At the r2SCAN meta-GGA level, a substitutional yttrium impurity at the tin site neighboring interstitial hydrogen in α-tin monoxide (space group #129) (charge 0, C4v symmetry, local vibrational mode: the highest of 2, mainly a stretch of Y-H) shows a share of the mode's kinetic energy (on the defect's H) of 0.99 and an angle of the motion from the c axis (for the defect's H) of 0 degrees.
At the ωB97M-V/C-PCM//B3LYP-D4 level, the aqueous cleavage of the In-O bond of In(OH)2(H2O)-OSi(OH)3 (a cluster model of a silicate of In) by acid hydrolysis with H3O⁺ (3 further explicit waters, etchant at 1 mol/L, hydrolysis) (remark: this method missed its lab check; the metal has fewer neighbors than in many solids, so may react far more easily than its film; the metal may hold too few waters; ωB97M-V's barriers on metals are below measured ones; forms with a further bridge, which can be much lower, were left out) shows a Gibbs energy barrier at 25 °C (largest rise from the reactants or any minimum reached first) of 49.8 kJ/mol and a log10 of the Eyring rate per bond in s⁻¹ (25 °C, 1 mol/L of etchant) of 4.1.
At the LAK on r2SCAN geometries level, an In atom (bonded to 6 O; to 5 O without the defect; 2.77 Å from the defect) at interstitial H (charge +1; as a hydroxyl; nearest metals Zn at 2.5 Å, Zn at 2.7 Å, Ga at 2.8 Å, In at 2.8 Å and In at 2.9 Å) in amorphous multicomponent oxide with In, Ga and Zn cations in a mole ratio of 2:2:1 (remark: such values missed their lab check, which had only other elements; a learned potential made the glass) shows a quadrupole coupling C_Q of ¹¹⁵In of 274 MHz.
At the PBEsol on r2SCAN geometries level, osmium on the molybdenum sublattice at the γ<sub>us</sub> configuration for (112) slip by 1/2[11-1] in molybdenum (space group #229) (remark: not checked against measurements) shows a segregation energy (on the site nearest the fault plane, negative if bound) of -0.586 eV.
At the transition-state theory on r2SCAN+rVV10 (no better than guessing on published processes) level, the initial uptake of MoCl5 after the inhibitor benzenethiol (100 Pa; a full layer wherever it stays) on bare W(110) vs. amorphous Si<sub>3</sub>N<sub>4</sub>, NH<sub>2</sub> and NH densities 4.3 and 4.3 nm⁻² (precursor at 10 Pa) (remark: this method missed its lab check on sticking probabilities; first steps on ideal surfaces, not a film's selectivity; one patch of a glass that a learned potential made; the slab has a lower form; this approach missed its lab check on selectivity; uptake on Si3N4 may be too high; uptake on W(110) is rough) shows a log10 of the uptake rate on W(110) over that on Si3N4 (250 °C) of 0.0.
At the scalar-relativistic r2SCAN level, an isolated pair of neutral Os and Pb atoms (lowest electronic state found, spin-unrestricted) shows an expectation value of S² (0.45 Å apart) of 3.00, an expectation value of S² (0.5 Å apart) of 2.00, an expectation value of S² (0.6 Å apart) of 0.00, an expectation value of S² (0.7 Å apart) of 0.00, an expectation value of S² (0.8 Å apart) of 0.00 and an expectation value of S² (0.9 Å apart) of 0.00.
According to a collision-limit estimate on ωB97M-V//PBE0-D3(BJ), the gas-phase reaction WCl3 → WCl2 + Cl (remark: not checked against measurements; a ground state's spin is unsure) has a log10 of an upper bound on the high-pressure rate constant in s⁻¹ (200 °C) of -30.5, a log10 of an upper bound on the high-pressure rate constant in s⁻¹ (300 °C) of -22.2 and a log10 of an upper bound on the high-pressure rate constant in s⁻¹ (400 °C) of -16.4.
At the DFT (PBEsol) level, Cl occupying a Si site at the coincidence-site-lattice Σ5 (310)[001] symmetric tilt boundary in fluorite CoSi<sub>2</sub> (one solute atom per 0.89 nm²) (remark: not checked against measurements; a lower, rearranged form isn't counted; the fracture surfaces are metastable) shows a Rice-Wang change in the work of separation per solute atom (negative if embrittling) (solute at its most stable site on either fracture surface) of -2.33 eV.